DFT results

* amorphous SiO2 with 4.1 OH per nm², reaction [C4H7O2]* + MoCl5 → Cl* + [C4H7O2]MoCl4 at a full inhibitor layer of butanoic acid (bound by nPrCOOH + OH* → C4H7O2* + H2O; 3.4 per nm²), 1.45 nm² cell, gas at 10 Pa: transition-state theory on HSE06-D3(BJ)//r2SCAN+rVV10 (remark: not checked against measurements; an unconfirmed saddle; one patch of a glass that a learned potential made; the slab has a lower form; with estimated vibrations) Arrhenius activation energy of the reaction from the adsorbed state at 400 °C 2.11 eV, lg(k/s⁻¹) for the reaction starting from the adsorbed state, 400 °C -2.6, log10 k$_{r}$ (reverse reaction, k$_{r}$ in s⁻¹) at 400 °C 0.1, log10 of the reactive sticking probability at 400 °C -10.7
* amorphous Si3N4 with 4.3 NH2 and 4.3 NH per nm², bis(dimethylamino)dimethylsilane adsorbed, 1.16 nm² cell: r2SCAN+rVV10 (remark: one patch of a glass that a learned potential made; the slab has a lower form) Δμ$_{z}$ of the cell on adsorption, with z along the outward normal and positive meaning positive end outward 0.09 e Å, zero-point vibrational energy correction to E$_{ads}$ 0.04 eV, entropy of adsorption in the harmonic approximation at 250 °C and 1 bar -194 J/(mol K)
* Si(100)-(2×1):H with one H bonded to each Si of every dimer, band of the wag of CH2 bonded to C and Si (mixed with the rock of CH3 bonded to C; one mode per cell) at the reacting site after the step Si-H* + Si(nPr)Cl3 → Si-Si(nPr)Cl2* + HCl, 1.2 nm² cell: r2SCAN+rVV10 (remark: not checked against measurements; this method's intensities are noisy on Si and Ge, and weak ones by twofold or more; the product may have lower forms) infrared intensity I$_{⊥}$ (per cell, field perpendicular to the surface plane) 1.5 km/mol
* scission of surface-bound W(CO)$_{6}$ into surface-bound W(CO)$_{5}$ and CO on W(110): harmonic transition-state theory on RPBE//rev-vdW-DF2 (remark: the path may rise further; only an estimate, as no saddle converged; the reactant is unbound in this method, so this means little) log10 of the forward rate constant in s⁻¹ at 200 °C 1.2, log10 of the forward rate constant in s⁻¹ at 300 °C 3.0, log10 of the forward rate constant in s⁻¹ at 400 °C 4.3
* InGaZnO$_{4}$ (amorphous, quench rate = 3 K/ps), In atom (bonded to 6 O; to 5 O without the defect; 2.69 Å from the defect) at interstitial H (charge +1; as a hydroxyl; nearest metals Zn at 2.4 Å, In at 2.7 Å, Zn at 2.9 Å, Ga at 3.0 Å and Zn at 3.0 Å): LAK on r2SCAN geometries (remark: such values missed their lab check, which had only other elements; a learned potential made the glass; includes a lasting rearrangement of the glass) C_Q (e²qQ/h) of ¹¹⁵In 197 MHz
* Br atom loss from gas-phase TiClBr$_{2}$⁻ to give TiClBr⁻: ωB97M-V//ωB97X-D3(BJ) (remark: not checked against measurements; unsure, as CCSD(T) disagrees; a ground state's spin is unsure) dissociation energy D_0 4.64 eV
* a-Al$_{2}$O$_{3}$ with a surface OH coverage of 7.2 per nm², reaction C2H5O* + H* → EtOH at a full inhibitor layer of ethanol (bound by EtOH + OH* → C2H5O* + H2O; 5.4 per nm²), 1.11 nm² cell: transition-state theory on rev-vdW-DF2//r2SCAN+rVV10 (remark: r2SCAN+rVV10 missed its lab check on layers' densities and losses; one patch of a glass that a learned potential made; the slab has a lower form) Arrhenius activation energy of the forward reaction at 250 °C 0.16 eV, base-10 logarithm of the forward rate constant in s⁻¹ at 250 °C 11.3, log10 k$_{r}$ (reverse reaction, k$_{r}$ in s⁻¹) at 250 °C 11.6, E$_{a}$ for desorption of the gaseous product (Arrhenius, 250 °C) 0.60 eV, log10(k$_{des}$/s⁻¹) of the gaseous product at 250 °C 11.1
* CH$_{3}$C(CH$_{3}$)OH(ads) → CH$_{3}$C(CH$_{2}$)OH(ads) + H(ads) on the Ru(0001) surface: r2SCAN+rVV10//rev-vdW-DF2 (remark: the same calculation in rev-vdW-DF2 missed its lab check) intrinsic activation energy of the surface step, from the adsorbed reactant 0.50 eV